Calculated properties

| Compound | Symmetry | Method | ΔE_f [eV/atom] |
|---|---|---|---|
| WSe₄Cl | P-1 | r²SCAN+rVV10 | -0.4 |
| Sr₂Au₆Si | Fm-3m | r²SCAN | -0.6 |
| Ti₁₃Bi₃ | Amm2 | r²SCAN | -0.1 |
| Co₂Zr₃B₂N₃ | I4/mmm | r²SCAN | -1.2 |
| NbPd₄Al₅ | P4/mmm | r²SCAN | -0.8 |
| Sc₃IrO | R-3c | r²SCAN | -1.8 |
| ZrTi₄Ru | C2/m | r²SCAN | -0.3 |
| Zr₄ZnSi | P4/mcc | r²SCAN | -0.5 |